First-principles data

With rSCAN, we obtain for Ge2 S2 Se1 Sn2 Te1 in Pm (remark: doubtful: it includes the strain energy of another functional's geometry) a formation energy of -0.25 eV/atom. Calculations on a two-dimensional (2D) nanosheet of Nb2 Pd1 S5 Se1 with PW91 (remark: doubtful: it includes the strain energy of another functional's geometry) yield a formation energy of -0.80 eV/atom. With PET-OMAD-S (machine-learned potential), we obtain for Rh2 Ti1 W1 in P4/mmm a formation energy of -0.41 eV/atom. Calculations on Ga4AlB3N4As4 in P3m1 with PBE (remark: doubtful: it includes the strain energy of another functional's geometry) yield a formation energy of -0.16 eV/atom. With WC, we obtain for NbVC in P3m1 (remark: doubtful: it includes the strain energy of another functional's geometry) a formation energy of -0.50 eV/atom. With PET-OMAD-S (machine-learned potential), we obtain for Ag3 Au1 in P6<sub>3</sub>/mmc a formation energy of -0.03 eV/atom. Calculations on ordered PtGe<sub>0.5</sub>Si<sub>0.5</sub> in Pm with PBE (remark: doubtful: it includes the strain energy of another functional's geometry) yield a formation energy of -0.54 eV/atom. Calculations on 4Hb-TaSe2 in P63/mmc with r2SCAN+D3(BJ) yield a formation energy of -0.92 eV/atom.